{"formula": "Nb5Ga2Sb", "sg": "I4/mcm", "case": "neutral Nb vacancy (4-fold site), 32-atom cell", "xc": "r²SCAN", "mean outward shift of the defect site's first shell of neighbours [Å]": -0.211, "largest shift of a host atom [Å]": 0.223}
{"formula": "BaFe2H6", "case": "film, in (10-11) orientation,, about 9 Å thick (on the ordered crystal's own axes), with F for the outermost H", "xc": "vdW-DF-cx", "density of states within about 0.2 eV of the Fermi level [states/eV per atom]": 0.331, "spin polarisation near the Fermi level [%]": -57.83, "largest spin moment on one atom [μB]": 2.874}
{"formula": "SnB2TiO6", "sg": "R-3, rhombohedral", "case": "point defect Bi_Ti, 1 in 4", "xc": "HSE06", "remark": "doubtful: the cells may differ in a second way, such as a distortion that only some of them made, so their differences needn't come from the stated change", "calculated widest gap near the Fermi level [eV]": 1.538, "calculated gap between filled and empty levels [eV]": 1.538}
{"formula": "AgPd5InSb", "sg": "I4mm, tetragonal", "xc": "optB88-vdW", "density of states within about 0.4 eV of the Fermi level [states/eV per atom]": 0.429}
{"formula": "HfZrSn", "sg": "P4/nmm, tetragonal", "xc": "MACE-MPA-0 (machine-learned potential)", "elastic constant C44 [GPa]": 34.16, "Poisson's ratio (Hill average)": 0.352}
{"formula": "Y4BSe2S", "sg": "Cmmm, orthorhombic", "xc": "PBEsol", "transverse speed of sound in a polycrystal [km/s]": 3.208, "elastic Debye temperature [K]": 380.4}
{"formula": "Co2AgAl(11-20) surface", "sg": "P-6m2, hexagonal", "case": "5.3 Å film", "xc": "HISS", "density of states within about 0.2 eV of the Fermi level [states/eV per atom]": 0.231, "spin polarisation near the Fermi level [%]": 16.43, "largest spin moment on one atom [μB]": 1.899}
{"formula": "Sc2PdAg", "sg": "P4/mmm, tetragonal", "xc": "PET-MAD-S 1.6 (machine-learned potential)", "remark": "without LO-TO splitting", "highest zone-center phonon [cm⁻¹]": 233}
{"formula": "CaMgBi", "sg": "I4/mmm, tetragonal", "xc": "r²SCAN", "volume [Å³ per atom]": 28}
{"formula": "ScRhPt2", "sg": "P4/mmm", "case": "neutral Sc vacancy, 32-atom cell", "xc": "r²SCAN", "density of states within about 0.4 eV of the Fermi level [states/eV per atom]": 0.822}
{"formula": "MoNiP(010) surface", "sg": "Pnma, orthorhombic", "case": "10.9 Å film", "xc": "HSE06", "remark": "doubtful: it includes the strain energy of another functional's geometry", "surface energy [J/m²]": 2.1}
{"formula": "LaYTa2O8", "sg": "C2, monoclinic", "xc": "LDA", "calculated band gap [eV]": 3.9}
{"formula": "ordered Hf0.5Ti1.5Ga", "sg": "Pmc2_1, orthorhombic", "xc": "HSE03", "calculated band gap [eV]": 0.0}
{"formula": "MnZnCr4S8", "sg": "I-4m2, tetragonal", "xc": "PBEsol", "calculated gap between filled and empty levels [eV]": 0.000}
{"formula": "Pd3In7", "sg": "Im-3m, cubic", "case": "point defect Cd_In (4-fold site), 1 in 28", "xc": "PET-MAD-S 1.6 (machine-learned potential)", "substitution energy [eV]": 0.2}
{"formula": "Ta12Ag2Ir13", "sg": "Fmm2", "case": "middle pair", "xc": "HSE06", "remark": "doubtful: it includes the strain energy of another functional's geometry", "interaction energy of the pair (negative for attraction) [eV]": -0.075}
{"formula": "Zr4FeNi", "sg": "I422, tetragonal", "case": "point defect Cu_Ni, 1 in 4", "xc": "r2SCAN-L", "density of states within about 0.4 eV of the Fermi level [states/eV per atom]": 1.169}
{"formula": "Al4P2BiAs", "sg": "I-4, tetragonal", "xc": "rSCAN", "electron effective mass [electron masses]": 0.26}
{"formula": "Pt2Cu", "sg": "C2/m, monoclinic", "case": "point defect Zn_Cu (next to 2 Cu and 10 Pt), 8.33% Zn", "xc": "r²SCAN", "lattice constant a [Å]": 9.368, "lattice constant b [Å]": 5.463, "lattice constant c [Å]": 6.683, "mean distance from the doped site to its 12 nearest neighbours [Å]": 2.734, "change in volume per atom [%]": 0.283}
{"formula": "Ba2TiRuO6", "sg": "Fm-3m, cubic", "xc": "SevenNet-0 (machine-learned potential)", "shear modulus (Hill average) [GPa]": 72.53, "Young's modulus (Hill average) [GPa]": 187.6, "elastic constant C11 [GPa]": 234.7, "elastic constant C12 [GPa]": 109.9, "elastic constant C44 [GPa]": 80.17, "highest zone-centre vibration of the computed cell [cm⁻¹]": 670.6}
{"formula": "Rb2Sb2Al2O7(10-10) surface", "sg": "P-3m1, trigonal", "case": "14.8 Å film", "xc": "PBEsol+D3(BJ)", "electron affinity [eV]": 3.7}
{"formula": "SrRu2O6", "sg": "P63/mcm", "xc": "mBEEF", "remark": "doubtful: it includes the strain energy of another functional's geometry", "formation energy [eV per atom]": -1.6}
{"formula": "BaAg2(11-20) surface", "sg": "P6/mmm, hexagonal", "case": "12.0 Å film", "xc": "r2SCAN+SOC", "work function [eV]": 2.9}
{"formula": "Hf5S2Se6Te2", "sg": "P3m1, trigonal", "case": "point defect V_Se⁰ (site 1 of 6), 45-atom cell, from the pure elements", "xc": "r2SCAN+D3(BJ)-ATM", "remark": "doubtful: it includes the strain energy of another functional's geometry", "formation energy [eV]": 4.2}
{"formula": "Sc4Au3Sn", "sg": "R-3m, rhombohedral", "case": "point defect Zn_Sn, 1 in 4", "xc": "PBEsol", "substitution energy [eV]": 0.4}
{"formula": "InGaAl2Se6", "sg": "Cm, monoclinic", "xc": "PET-OMAD-S+D3(BJ) (machine-learned potential)", "shear modulus (Hill average) [GPa]": 14.41, "Young's modulus (Hill average) [GPa]": 38.88, "highest zone-centre vibration of the computed cell [cm⁻¹]": 402.0, "energy of mixing from InAlSe3 and GaAlSe3 in the Cmc21 structure [meV/atom]": 3.588, "Poisson's ratio (Hill average)": 0.349}
{"formula": "Rb2K2CdP2(11-20) surface", "sg": "R-3m, rhombohedral", "case": "14.5 Å film", "xc": "HSE06", "calculated smallest direct gap [eV]": 0.942}
{"formula": "Ti3Pd5", "sg": "P4/mmm, tetragonal", "xc": "vdW-DF-cx", "density of states within about 0.4 eV of the Fermi level [states/eV per atom]": 0.798}
{"formula": "Na2MnSiSe4", "sg": "P-4", "case": "neutral Na vacancy (site 1 of 3), 32-atom cell", "xc": "PBEsol", "net spin moment of the cell [μB]": 1, "largest spin moment on one atom [μB]": 4.174}
{"formula": "Sc4BBi2(001) surface", "sg": "I4/mmm, tetragonal", "case": "22.4 Å film", "xc": "r2SCAN+SOC", "surface energy [J/m²]": 0.5}
{"formula": "ordered Mg2.5Zn0.5In", "sg": "C2/m, monoclinic", "case": "point defect Sn_In, 1 in 8", "xc": "r²SCAN", "density of states within about 0.4 eV of the Fermi level [states/eV per atom]": 0.356}
{"formula": "K5CuSb2", "sg": "R-3m", "case": "(10-10) surface, 6.8 Å film", "xc": "PBEsol", "work function [eV]": 2.6}